| crystal | case | method | remark | ΔE_seg from a substitutional site in bulk WSi2 (negative = attractive) [eV] |
|---|---|---|---|---|
| S-for-Si substitution at the (114)[1-10] symmetric tilt grain boundary in WSi2 with the C11b structure | Si substitutional site, 3.5 Å off the boundary plane, 1 solute/0.82 nm² | DFT (r2SCAN) | not checked against measurements | -0.64 |